Calculated properties

According to GGA-PBEsol, Ga2Al2B3As7 [No. 119] has an electron effective mass of 0.30 m₀.
According to r²SCAN, ordered InGa0.5Al0.5O3 [No. 8] ((001) biaxial strain, ε = -1%) has an electron effective mass of 0.25 m₀.
At the GGA-PBE level, lithium indate [No. 187] shows an electron effective mass of 0.16 m₀.
At the RPBE level, bismuth orthoniobate [No. 119] (remark: doubtful) shows an electron effective mass of 0.50 m₀.
According to GGA-PBE, ordered In0.5Al0.5Sb [No. 160] (-3% strain along [0001], no Poisson relaxation) has an electron effective mass of 0.04 m₀.
At the GGA-PBEsol level, ScYAl2O6 [No. 123] (at a pressure of 20 GPa) shows an electron effective mass of 0.59 m₀.
According to optB88-vdW, La2GeSiO7 [Cm] (on the lattice of In2GeSiO7) has an electron effective mass of 0.70 m₀.
According to GFN1-xTB (tight binding), B2NP [No. 25] (at a pressure of 1.5 GPa) (remark: doubtful) has an electron effective mass of 0.53 m₀.
According to GGA-PBE, Ga3Al4P4As3 [No. 8] (in the unit cell of In3Al4P4As3) has an electron effective mass of 0.06 m₀.
According to GLLB-SC, rutile SnO2 [P42/mnm] (+1% biaxial strain in the (001) plane) has an electron effective mass of 0.23 m₀. In the lab, unstrained SnO2 (P42/mnm) shows an electron mass of 0.3 m_e (density-of-states).
According to GGA-PBEsol, MgSc2GeO6 [No. 14] (at a pressure of 15 GPa) has an electron effective mass of 1.71 m₀.
According to RPBE, ordered Sn1.5Ge1.5N4 [No. 5] (+1% strain along [100], no Poisson relaxation) has an electron effective mass of 0.12 m₀.